With HSE06, we obtain for the N vacancy in h-boron nitride (P6_3/mmc, No. 194) (at the measured lattice, charge 0, spin 1/2, about Cs symmetry, nucleus: B with 2 N at 1.44 Å, with the most spin) a quadrupole coupling eQVzz/h of ¹¹B of 3.26 MHz, a field-gradient asymmetry η of 0.68, a net spin on the atom (in its Voronoi cell) of 0.368 electrons, a net s spin on the atom (in its PAW sphere) of 0.056 electrons and a net p spin on the atom (in its PAW sphere) of 0.148 electrons.